Computed values

formula, case, method, remark, "isotropic 73Ge hyperfine splitting constant of the atom bearing the most spin density, in the -1 charge state [MHz]"
Ge dangling bond (backed by two Ge and one Si) with N in place of the Ge near the interface of SiO2 on relaxed Si0.25Ge0.75(001), "within Si0.25Ge0.75, 0.5 Å from interface no. 2", HSE06, one site in one model; this method missed its lab check, -222.9
a Ge dangling bond (backed by three Ge) with added F near the interface of nitrided GeO2 on Ge(001), 0.9 Å into the Ge from interface 2, HSE06, one site in one model; the defect moves or rebonds away from this site; this method missed its lab check, -128.8